First-principles data

compound	symmetry	functional	reflectivity (450 nm) [%]	reflectivity (550 nm) [%]	reflectivity (633 nm) [%]	reflectivity (650 nm) [%]
Rh₄Sc₃Ge	P4/mmm	r²SCAN	39	40	47	49
Au₄Pt₂Ba₃	C2/m	r²SCAN	42	37	37	37
PtPdSe₄	P2/m	r2SCAN+rVV10	60	58	56	55
YPd4Ge12	Im-3	r²SCAN	64	59	56	57
Ba2IrPdIn4	Amm2	r²SCAN	48	48	54	54
ZnIr₂W	P4/mmm	r²SCAN	58	61	58	56
RuCrV₂	Fm-3m	r²SCAN	64	62	60	60
Al₅Mg₁₂Ba₂	R-3m	r²SCAN	76	77	75	75
GaMg₂Ca₅	Pbam	r²SCAN	60	70	69	70
Nb₃Ga₂S₆	R32	r2SCAN+rVV10	41	40	38	37
RuCaB₄	Cmmm	r²SCAN	42	42	44	44
ZnNiCo₂N	P4/mmm	r²SCAN	37	47	51	51
HfTi3C2	P-3m1	r²SCAN	40	36	41	43
AgMgLaCa	P4mm	r²SCAN	51	55	59	60
In₈RhHo₂	P4/mmm	r²SCAN	64	65	63	64
InPtMg₂La	I4mm	r²SCAN	52	58	63	64